First-principles data

trigonal AlIn5N6 (#157) was studied in MACE-MPA-0+D3(BJ) (machine-learned potential), where its formation energy equals -0.29 eV per atom.
Within r2SCAN, Sc2GeSiO7 (Cm) (remark: doubtful: it includes the strain energy of another functional's geometry) is found to have a formation energy of -3.12 eV per atom.